| crystal | space group | system | theory | result |
|---|---|---|---|---|
| α-SeO2 | - | -3.6% strain along [100], no Poisson relaxation | PBE0 | calculated band gap 5.7 eV |
| TlTiSe2 | C2/c, no. 15 | - | LAK | largest spin moment on one atom 0.880 μB |
| Nb11Ru | Immm | -3% uniaxial strain along [010] | PBEsol | density of states within about 0.4 eV of the Fermi level 1.067 states/eV per atom; energy relative to the unstrained cell 10.72 meV/atom; uniaxial stress, positive in tension -6.245 GPa |
| LaFCl2 | P6_3/mmc, no. 194 | under biaxial strain of -1.6% in the (0001) plane | vdW-DF-C09 | volume 22 Å³ per atom |
| Y4Rh2Co2BC | I4/mmm, no. 139 | -1.5% strain along [001], no Poisson relaxation | r²SCAN | magnetic moment 0.2 μB per atom |
| AgH2OCl | Pmma | +2% biaxial strain in the (001) plane | r²SCAN | lattice constant a 6.299 Å; lattice constant b 4.154 Å; lattice constant c 5.353 Å; density 3.825 g/cm³; mean distance to the nearest neighbour 1.525 Å; shortest distance from Cl to its first shell of neighbours 2.220 Å |
| zinc-blende SiGe | F-43m, no. 216 | uniaxial strain ε = +1% along [001] | LDA | electron effective mass 0.26 electron masses |
| KCdCrBr6 | P312 | -1% biaxial strain in the (0001) plane | HLE17 | largest spin moment on one atom 3.351 μB |